1. reaction Al(C2H5)2(Cp)* → Al(C2H5)(Cp)* + C2H5* on Al/Ni-terminated NiAl(110): optB88-vdW//rev-vdW-DF2 (remark: the same calculation in rev-vdW-DF2 missed its lab check) activation barrier from the adsorbed reactant 0.12 eV, energy of the transition state relative to the gas-phase reactant -1.09 eV
2. α-Al₂O₃, cerium atom occupying an aluminum lattice site (CeAl), charge +1, no free-carrier scattering, 1e20 defects/cm³, averaged over directions: r2SCAN + T-matrix and Boltzmann transport (remark: this method missed its lab check on dopants that give free carriers; the defect's scattering is probably a little low; may not be converged in the phonon mesh) lattice thermal conductivity at 300 K (free paths limited by boundaries to 20 nm) 10.4 W/(m K), lattice thermal conductivity at 300 K (free paths limited by boundaries to 100 nm) 15.5 W/(m K), lattice thermal conductivity at 300 K (free paths limited by boundaries to 1000 nm) 21.4 W/(m K)
3. wurtzite AlN with Sc on 16.7% of the cation sites, with the dopants filling adjacent basal planes in turn, stress-free, Al40Sc8N48 cell, uniform polarization reversal through the layered hexagonal structure: r2SCAN+rVV10 spontaneous polarization (half the charge switched along c) 127.1 μC/cm², mean travel of the anions relative to the cations 1.185 Å, effective charge of an anion over its travel -2.94 e
4. the gas-phase reaction Rh(acac)(chd) + NH3 → Rh(NH2)(chd) + Hacac, acac: acetylacetonato, chd: 1,3-cyclohexadiene: PBE0-D3(BJ) (remark: not checked against measurements) reaction enthalpy at 298 K 126.1 kJ/mol, reaction entropy at 298 K and 1 bar 53 J/(mol K)